Simulation summary

orthorhombic Pb2SnSe4 (Ama2) by MACE-MPA-0 (machine-learned potential) (remark: without LO-TO splitting) => top optical phonon 209 cm-1
L10 PtPd, -1.5% biaxial strain in the (001) plane by MACE-MPA-0 (machine-learned potential) (remark: without LO-TO splitting) => top optical phonon 191 cm-1
cubic Ba2ZrSnO6 (Fm-3m), +3.6% shear strain between [001] and [110] by DFT-r2SCAN (remark: without LO-TO splitting) => top optical phonon 776 cm-1
trigonal lithium metathioborate (P3m1), +1% uniaxial strain along [0001] by DFT (LDA) (remark: without LO-TO splitting) => top optical phonon 932 cm-1